{"formula": "AsBa2HgP", "sg": "Cmc2_1, orthorhombic", "xc": "HSE06", "alloy formation enthalpy from the Cmc21 parent compounds Ba2HgAs2 and Ba2HgP2 [meV/atom]": -5.782}
{"formula": "AsBa4Hg2P3", "sg": "Cm, monoclinic", "xc": "PBEsol", "alloy formation enthalpy from the Cmc21 parent compounds Ba2HgAs2 and Ba2HgP2 [meV/atom]": -2.304}